* α-quartz SiO$_2$, Ag substitutional on Si (Ag$_\text{Si}$), with the pure elements as reservoirs: HSE06 (remark: not checked against measurements) defect formation energy E^f for a mid-gap Fermi level 12.24 eV, lowest-formation-energy charge state at midgap -1 e, E$_f$(q = +2, E$_F$ = E$_{VBM}$) 10.67 eV, E$_f$(q = 0, E$_F$ = E$_{VBM}$) 13.74 eV, E$_f$(q = -1, E$_F$ = E$_{VBM}$) 16.16 eV, E$_f$(q = -2, E$_F$ = E$_{VBM}$) 20.52 eV
* Ru (0001), bare, triisobutylaluminium adsorbed, 1.57 nm² cell: r2SCAN+rVV10 d$_{min}$(Al_molecule–Ru_surface) 2.56 Å, d$_{min}$(C_molecule–Ru_surface) 2.25 Å, maximum Al-C bond elongation upon adsorption 16 %, net charge of the adsorbed molecule by Bader charge analysis 0.37 e
* amorphous InGaZnO$_4$ cooled from the melt at 3 K/ps, O atom (bonded to 3 In and 1 Ga; 3.25 Å from the defect) at an O vacancy holding one H (charge +1; as H on metal; the missing O was bonded to 2 In and 1 Ga; nearest metals Ga at 1.9 Å, In at 2.0 Å, In at 2.4 Å, Ga at 3.3 Å and Zn at 3.4 Å): r²SCAN (remark: such values missed their lab check; a learned potential made the glass) C_Q (e²qQ/h) of ¹⁷O 4.71 MHz, quadrupole asymmetry parameter η 0.12
* amorphous In-Ga-Zn-O (In:Ga:Zn = 1:3:6), O atom (bonded to 1 In, 2 Ga and 1 Zn at 1.84 to 2.37 Å), defect-free, quenched sample 3: HSE06 on r2SCAN geometries (remark: such values missed their lab check; a learned potential made the glass) C_Q (e²qQ/h) of ¹⁷O 3.42 MHz
* clean TiN(100), reaction [C2H3O2]* + Mo(C6H6)2 → [C2H3O2]Mo(C6H6)* + C6H6 at a full inhibitor layer of acetic acid (bound by AcOH → C2H3O2* + ½ H2; 5.6 per nm²), less one molecule per cell,, 1.78 nm² cell: rev-vdW-DF2//r2SCAN+rVV10 (remark: not checked against measurements; a structure isn't fully relaxed; its electronic state is in doubt) adsorbed-product state energy with respect to the isolated reactants -0.95 eV
* 2H-MoSe2 in P63/mmc, B on Mo's site: HSE06 (remark: a lower state may be missing; not checked against measurements) highest stable defect charge state 0.00 e
* gaseous ScCl3(NH3), name: amminetrichloroscandium: ωB97M-V//ωB97X-D3(BJ) Cl 3p character of the vertically ionized orbital 100 %, √⟨r²⟩ of the orbital emptied upon vertical ionization 2.5 Å
* gaseous SnCp, name: (cyclopentadienyl)tin: ωB97X-D3(BJ) ZPVE 2.252 eV